Compound; Space group; System; Functional; WF [eV]
BaAlSi; P-6m2; (11-20) surface, 10.7 Å film; SCAN; 3.18